Task: estimate the GGA-PBEsol result for Ba2CdTeS6 (I4/m) (at 4.5 GPa).
Answer: change in volume -7.420 %

Task: estimate the r2SCAN meta-GGA result for D019 V3Sn (P6_3/mmc) (external pressure of 4 GPa).
Answer: change in volume -2.477 %